First-principles data

formula  functional  closest Ti contact distance at the base of the step [Å]  Hirshfeld local magnetic moment magnitude at the bottom of the step [μB]
a single Hf adatom at an A step (with a square microfacet) of Ti(0001)  DFT-PBEsol  2.68  0.01